{"formula": "monoclinic HfO2", "sg": "P2_1/c, no. 14", "case": "Mg atom occupying a Hf lattice site paired with a Nb atom occupying a Hf lattice site, charge 0, spin 1/2, about C1 symmetry, nucleus: Mg with 6 O at 2.10 to 2.23 Å, part of the defect, 2.17 Å from the atom with the most spin", "xc": "HSE06", "remark": "this charge is never the stable one; the isotropic part lacks core polarization", "principal ²⁵Mg hyperfine value (smallest in size) [MHz]": 1.60, "principal ²⁵Mg hyperfine value (middle in size) [MHz]": 2.38, "principal ²⁵Mg hyperfine value (largest in size) [MHz]": 2.39}